Calculated properties

Formula & Symmetry & Case & Theory & Result \\
\hline
CsCuAs & C2/m & -1.5% biaxial strain in the (100) plane, other dimensions held & DFT (LDA) & density of states within about 0.2 eV of the Fermi level 0.696 states/eV per atom \\
LaScP2 & R-3m & - & DFT-HSE06 & density of states within about 0.2 eV of the Fermi level 0.072 states/eV per atom \\
Ta5Sb & Cmmm & - & WC & density of states within about 0.2 eV of the Fermi level 0.752 states/eV per atom \\
W2ReSSe5 & Cm & +3% biaxial strain in the (001) plane & mBEEF & density of states within about 0.2 eV of the Fermi level 0.547 states/eV per atom \\
Ti6ZnBi2 & P-62m & - & DFT (LDA) & density of states within about 0.2 eV of the Fermi level 0.754 states/eV per atom \\
D022 TiAl3 & I4/mmm & - & mBEEF & density of states within about 0.2 eV of the Fermi level 0.428 states/eV per atom; mean Fermi velocity 4.795 10⁵ m/s \\
ZrVSnSe6 & P3m1 & - & r2SCAN+rVV10 & density of states within about 0.2 eV of the Fermi level 0.291 states/eV per atom; spin polarisation near the Fermi level 72.42 %; largest spin moment on one atom 1.555 μB \\
PdO2F & C2221 & +3% biaxial strain in the (010) plane, other dimensions held & r2SCAN+SOC & density of states within about 0.2 eV of the Fermi level 0.513 states/eV per atom; energy relative to the unstrained cell 9.994 meV/atom; mean in-plane stress, positive in tension 4.072 GPa \\